DFT results

- B2 BeRh: RPBE + Boltzmann transport (remark: the same calculation in r2SCAN missed its lab check) electron mean free path at 295 K, as ρλ over the phonon-limited resistivity 8.34 nm, current-weighted electron mean free path at 295 K 9.08 nm
- unmodified (-111) face of monoclinic-phase ZrO2, etch step NF3(g) → 2 F (each on 1 Zr) + F (on 2 Zr) + N (on 1 O), which forms NO, where the NO is held as a cation (NF3 breaking its N-F bond), A = 1.33 nm² per surface cell: rev-vdW-DF2//r²SCAN+rVV10 (remark: not checked against measurements) adsorption energy before reaction (negative if bound) -0.33 eV, reaction energy (from the separated reactants to the product) -5.13 eV
- wurtzite-structure BeO with 16.7% of its cation sites occupied by Mg, unstressed, disorder represented by a single Be40Mg8O48 quasirandom cell: r²SCAN+rVV10 mean Bader charge of Be 1.76 e, mean Bader charge of Mg 1.73 e, mean Bader charge of O -1.75 e
- bare C54-phase TiSi2(001), S atom (bonded to 2 C, and to Ti of the surface) of intact adsorbed thiophene, adsorbed at a surface density of 0.64 × 10¹⁴ per cm²: r²SCAN ΔSCF on r²SCAN+rVV10 geometries (remark: its lab check passed, but had no case like this; the thin slab distorts; the surface is metastable, as it has a lower form) core-level S 2p3/2 binding energy (from the Fermi level, calibrated to one measured line) 163.31 eV
- (10-10)-oriented AlN functionalized with a single NH2 at every surface Al site and a single H at every surface N site, reaction N-AlMe2* + NH2 → N-AlMe(CH2)* + NH3 (hydrogen abstraction by a radical; following N-H* + AlMe3 → N-AlMe2* + CH4; the grafted Al is bonded to one N and one NH2 of the surface), lateral cell size 0.93 nm²: rev-vdW-DF2//r²SCAN+rVV10 (remark: not checked against measurements) reaction energy (from the separated reactants to the separated products) -0.55 eV, reaction energy (from the separated reactants to the adsorbed products, before desorption) -0.74 eV, desorption energy of the gaseous product 0.19 eV
- Ge(100)-(2×1) with two H per dimer, one on each dimer atom, reaction Ge-H* + SiH3Cl → Ge-Cl* + SiH4, at a gas pressure of 10 Pa, in a 1.28 nm² simulation cell: transition-state theory on ωB97M-V//r²SCAN+rVV10 (remark: r2SCAN+rVV10 missed its lab check on sticking probabilities; a lower path may exist) log10 of the net rate per site in s⁻¹, ignoring competing reactions (150 °C) -15.2, log10 of the net rate per site in s⁻¹, ignoring competing reactions (250 °C) -12.0, log10 of the net rate per site in s⁻¹, ignoring competing reactions (350 °C) -9.7, log10 of the net rate per site in s⁻¹, ignoring competing reactions (450 °C) -8.1
- H-terminated Si(110) (one H per surface Si atom), gain peak (mostly the Si-H stretch of SiH bonded to three Si; the lower in wavenumber of 2 such) in the infrared difference spectrum (after less before, reacting groups only, field normal to the surface, 20 cm-1 line width) of the step Si-H* + SiMe3(NMe2) → Si-SiMe3* + HNMe2, A_cell = 1.3 nm²: r²SCAN+rVV10 (remark: the product may have lower forms) harmonic wavenumber 2173 cm-1
- reaction Rh(EtCp)* + O* → Rh* + cyclo[C(CH2CH3)(O)CHCHCHCH]* on Rh(111): RPBE//rev-vdW-DF2 (remark: this method puts whole depositions too far uphill) reaction energy (each species adsorbed separately) 1.65 eV
- gas-phase dissociative electron attachment e⁻ + Cu(dmap) → Cu⁻ + dmap, dmap: 1-dimethylamino-2-propoxo: B2GP-PLYP-D3(BJ)//ωB97X-D3(BJ) (remark: not checked against measurements) thermochemical threshold energy at 0 K 2.20 eV
- α-quartz SiO2 (space group P3221), vacancy of O next to interstitial H, charge +1, C1 symmetry, local vibrational mode: the 2nd highest of 2 found about its light atoms, a bend or wag of H across its bond to Si, in a phonon gap: DFT-r2SCAN (remark: further local modes may be missing; may lie within the host's longitudinal optical band) share of the mode's kinetic energy (on the defect's H) 0.64, share of the mode's kinetic energy (on a Si 1.47 Å from the defect's H) 0.21, angle of the motion from the c axis (for the defect's H) 33 degrees
- the gas-phase oxidative addition Pt(CH3)2(CO) + NH3 → PtH(CH3)2(NH2)(CO): CCSD(T)//ωB97X-D3(BJ) (remark: the same calculation in ωB97M-V missed its lab check on transition metals' reaction enthalpies; a species has a lower, rearranged form) reaction enthalpy at 298 K 33.4 kJ/mol
- the gas-phase dissociation Mo(NtBu)2(OH) → Mo(NtBu)(OH) + NtBu: r²SCAN-D4//ωB97X-D3(BJ) (remark: not checked against measurements) bond dissociation energy at 0 K 4.43 eV
- gas-phase ligand exchange ZnCl2 + SiH3N(CH3)2 → Zn(N(CH3)2)Cl + SiH3Cl: ωB97X-D3(BJ) reaction entropy at 298 K and 1 bar 7.1 J/(mol K), zero-point contribution to the reaction enthalpy -2.6 kJ/mol
- reaction Ni(CH2CHCH2)(Cp)* → Ni(CH2CHCH2)* + (Cp)* on Ni(111): r²SCAN+rVV10//rev-vdW-DF2 (remark: this method puts whole depositions too far uphill) reaction energy (each species adsorbed separately) -1.48 eV
- the gas-phase ion-pair formation e⁻ + Si(nPr)(OMe)3 → Si(nPr)(OMe)2⁺ + OCH3⁻ + e⁻: r²SCAN-D4//ωB97X-D3(BJ) (remark: not checked against measurements) thermochemical threshold energy at 0 K 9.37 eV
- 5-layer stack of BN in Ab Ca Bc Cb Ba stacking, registry given bottom first, anions in caps: r²SCAN+rVV10 (remark: not checked against measurements) mean electrostatic potential at layer 2's atoms minus layer 1's (from the bottom) -93.9 mV, electron transfer upward from layer 1 to layer 2 2.94 ×10¹² cm⁻², mean electrostatic potential at layer 3's atoms minus layer 2's (from the bottom) -119.5 mV, electron transfer upward from layer 2 to layer 3 3.22 ×10¹² cm⁻², mean electrostatic potential at layer 4's atoms minus layer 3's (from the bottom) -1.9 mV, electron transfer upward from layer 3 to layer 4 0.00 ×10¹² cm⁻²
- gas-phase reaction Li(Me-amd) + H2O → Li(OH) + HMe-amd, Me-amd: N,N'-dimethylacetamidinato: transition-state theory on r²SCAN-D4//PBE0-D3(BJ) (remark: not checked against measurements; the saddle lies below the separated products; the reactants first form a complex; the barrier from the reactants' complex may be much higher) log10 of the rate per molecule in s⁻¹ under 100 Pa of the co-reactant (200 °C) 3.2, log10 of the rate per molecule in s⁻¹ under 100 Pa of the co-reactant (300 °C) 3.9, log10 of the rate per molecule in s⁻¹ under 100 Pa of the co-reactant (400 °C) 4.4
- amorphous Si40C44H60 (SiC:H, [H] = 42 at.%), reaction Si-CH3 + H2O → Si-OH + CH4 of one molecule with one Si-CH3 bond, at one 1.89 Å bond picked for a low product, with the attacked Si bonded to 3 C and 1 Si, and the leaving C to 3 H and 1 Si at angles of 107°, 107° and 119° to the bond: r²SCAN+rVV10 (remark: not checked against measurements; the glass is a bond-switching model) energy of the molecule beside the bond before it reacts (relative to the free gas and the empty glass) 0.44 eV
- tetragonal TaAs (space group #109), free-standing (100) slab, 0.52 nm thick,, 3 atomic layers thick, [001] transport direction, T = 300 K: RPBE on rescaled r²SCAN geometries (remark: not checked against measurements) ballistic conductance per width 1.28 G₀/nm, ballistic conductance per cross-sectional area 0.191 ×10¹⁵ S/m², ratio to the bulk's ballistic conductance per area 9.97, ratio to the bulk's conductivity (at the same constant relaxation time) 7.69
- Tl substituting for Pd in amorphous Pd78Cu6Si16, averaged over sites: DFT-r2SCAN (remark: not checked against measurements; a learned potential made the glass; sites were chosen for an easy hop of the host's atom) binding energy to a neighbouring Pd vacancy (positive if they attract) 0.26 eV
- bare α-Al2O3(0001), surface Al atom (bonded to 3 O, and to C of the adsorbate; 0.4 Å above the adsorbate-free surface's top heavy atom) beside reacted GaEt3 (split into C4H10Ga (on Al and O) and C2H5 (on Al)), coverage 0.73 per nm²: r²SCAN on r²SCAN+rVV10 geometries (remark: other products may be lower) Bader charge of Al (ground state) 2.45 e, Bader charge of Al (with the core hole, counting its charge) 2.84 e
- interstitial H in a non-crystalline In-Ga-Zn mixed oxide (In:Ga:Zn = 1:3:6 by moles of metal), averaged over sites: DD-PBE0 (remark: a learned potential made the glass; not checked against measurements; only 16 of 32 sites gave a value; a larger cell would probably lower r2SCAN's barrier at some sites) lowest single-hop barrier (charge -1, from H on metal to a hydroxyl) 1.31 eV
- CH2CO_ads on ruthenium (0001): rev-vdW-DF2 shortest bond from adsorbate C to surface Ru 2.07 Å, shortest bond from adsorbate O to surface Ru 2.06 Å, C-H bond length within the adsorbate 1.10 Å, C-C bond length within the adsorbate 1.44 Å, C-O bond length within the adsorbate 1.31 Å
- monoclinic HfO2 (space group #14), aluminum on the hafnium site, charge +1, spin 1, about C1 symmetry, nucleus: O with 1 Al at 1.99 Å and 3 Hf at 2.20 to 2.55 Å, 3.07 Å from the atom with the most spin: DFT-HSE06 (remark: a lower, rearranged state exists) principal ¹⁷O hyperfine value (smallest in size) -0.47 MHz, principal ¹⁷O hyperfine value (middle in size) -1.12 MHz, principal ¹⁷O hyperfine value (largest in size) -21.9 MHz, core-polarization part of the isotropic ¹⁷O hyperfine coupling 6.04 MHz
- wurtzite-structure Al0.83Sc0.17N with 2.08% of its cation sites occupied by Lu, unstressed, disorder represented by a single Al39Sc8LuN48 quasirandom cell: r²SCAN+rVV10 effective coordination number of Al 4.0, mean bond length of Al 1.901 Å, effective coordination number of Lu 4.0, mean bond length of Lu 2.118 Å, effective coordination number of Sc 4.0, mean bond length of Sc 2.063 Å
- H in place of one Al atom 2.2 Å below the Al/Ir-terminated IrAl(110) surface, H sits at the side of the vacancy, whose formation is included: rev-vdW-DF2 (remark: this method missed its lab check on pure metals) substitution energy (H taken from gaseous ½ H2, Al returned to solid Al) 2.88 eV, segregation energy (from the like site 4.4 Å deep, negative if this site is favored) 0.08 eV
- amorphous InGaZnO4 of low density (5.24 g/cm³), O atom (neighbours Zn at 2.00 Å (which has 5 O), In at 2.04 Å (5 O), In at 2.05 Å (5 O)), defect-free, quenched sample 2, 1 eV broadening, energy scale calibrated to ZnO's measured peak: r²SCAN with a full core hole (remark: not checked against measurements; a learned potential made the glass) peak cross-section of the O K-edge absorption (1st of 3 peaks) 0.86 Mb, peak cross-section of the O K-edge absorption (2nd of 3 peaks) 0.71 Mb, peak cross-section of the O K-edge absorption (3rd of 3 peaks) 0.53 Mb
- amorphous In-Ga oxide (In:Ga = 1:1), O atom (bonded to 2 In and 1 Ga; 3.61 Å from the defect) at interstitial H (charge -1; as a hydroxyl; nearest metals Ga at 2.4 Å, Ga at 2.4 Å, Ga at 2.6 Å, In at 2.9 Å and In at 3.1 Å): DFT-r2SCAN (remark: not checked against measurements; a learned potential made the glass; it may ionize in a larger cell; metals trap two of the electrons, and in HSE06 such forms are almost never as stable as charge +1; includes a lasting rearrangement of the glass; without the cell's charged background, about 0.2 eV higher per unit of positive charge; with the core hole its sign may differ) initial-state O 1s binding-energy shift (relative to its element's mean in the defect-free film) -0.26 eV, initial-state O 1s binding-energy shift (relative to the same atom without the defect) 0.19 eV
- Al0.25Ga0.75N/GaN(0001) with the Al0.25Ga0.75N coherently strained to the substrate, Ga atom (bonded to 4 N at 1.95 to 1.97 Å; 3.4 Å from the defect's centre; 6.1 Å into the Al0.25Ga0.75N from the interface at the N face (000-1) of GaN) at interstitial H (charge +1; 4.9 Å into the Al0.25Ga0.75N from the interface at the N face (000-1) of GaN) in a stack: HSE06 ΔSCF (remark: atoms' shifts narrowly missed their lab check; one small model of the interface; the alloy is an ordered stand-in) core-level Ga 2p binding-energy shift (relative to the same atom without the defect) 0.38 eV
- amorphous mixed oxide of indium, gallium and zinc in the atomic proportions 1:3:2, O atom (bonded to 2 Ga and 1 Zn at 1.84 to 1.92 Å) (the higher in coupling of 2 such), undefected host, quenched structure no. 5: LAK on r²SCAN geometries (remark: such values missed their lab check; a learned potential made the glass) quadrupole coupling C_Q of ¹⁷O 4.51 MHz
- surface reaction SiClI3_ads → SiI3_ads + Cl_ads on NiSi(111), Ni/Si termination: r²SCAN+rVV10//rev-vdW-DF2 (remark: not checked against measurements) reaction energy (each species adsorbed separately) -1.90 eV
- gaseous InMe2(PH3), name: dimethyl(phosphine)indium: ωB97M-V without VV10//ωB97X-D3(BJ) (remark: not checked against measurements) mean static electronic polarizability 16.9 Å³